Computed values

elementary step CH3C(O)CHC(CH2)O* + * → CH2C(O)CHC(CH2)O* + H* on Mo(111); harmonic transition-state theory on rev-vdW-DF2 (remark: this method missed its lab check on barriers); log10 of the forward rate constant in s⁻¹ (200 °C): 11.1; log10 of the forward rate constant in s⁻¹ (300 °C): 11.3; log10 of the forward rate constant in s⁻¹ (400 °C): 11.5; log10 of the backward rate constant in s⁻¹ (300 °C, per site at unit coverages): 6.8